Calculated properties

At the DD-RSH-CAM level, a fluorine substitutional on oxygen (FO) in gamma-O2Te (Wyckoff site 4a, x = 0.17, y = 0.25, z = 0.22) shows a transition level above valence band (+1/-1) of 3.49 eV and a transition level below conduction band (+1/-1) of 1.68 eV.
At the DFT-HSE06 level, the hydrogen–arsenic complex (H_i–As_Te) in cubic CdTe shows a binding energy (positive if they attract) (As_Te(-1) + H_i(+1) → As_Te–H_i(0)) of 1.15 eV.
At the r²SCAN+rVV10 with HSE06 band edges level, a vacancy on the strontium sublattice (VSr) in Se5Si2Sr2 (P2_1/c) (crystallographic site 4e at (0.02, 0.16, 0.47), synthesis conditions most favoring the defect) (remark: further charges may be stable) shows a formation energy with Fermi level at valence band top (charge +2) of 1.15 eV, a formation energy with Fermi level at valence band top (charge +1) of 1.60 eV, a formation energy with Fermi level at valence band top (charge 0) of 2.22 eV and a formation energy with Fermi level at valence band top (charge -2) of 3.62 eV.
At the DFT-r2SCAN level, the (001) surface plane of YCoC (yttrium cobalt carbide) (P4_2/mmc) (terminated by half a plane of Y, with CoC beneath) shows a tensile surface stress averaged over directions of 0.9 N/m.
At the DFT-r2SCAN level, the (111) surface of A15 Ti3Ir (Pm-3n) (ending in Ir over 3 Ti and, on the other side, ending in 3 Ti over Ir) shows a mean surface energy of 2.17 J/m² and a mean tensile surface stress averaged over directions of 1.8 N/m.
According to r²SCAN+rVV10 with HSE06 band edges, a vacancy on the chlorine sublattice (VCl) in Cl2SiTb2 (P-3m1) (remark: 4f levels left out) has a transition level above valence band (+1/0) of 0.18 eV and a transition level below conduction band (+1/0) of 0.01 eV.
According to r²SCAN+rVV10 with HSE06 band edges, interstitial hydrogen (H_i) in stannite-type Cu2SiTe4Zn (optimal growth conditions for forming the defect) has a formation energy with Fermi level in mid gap of 1.58 eV.
At the DFT-r2SCAN level, the (100) surface of Co2TaGa (Fm-3m) (ending in half a plane of Co over TaGa) shows a moment within spheres of topmost atoms (Co) of 1.21 μB.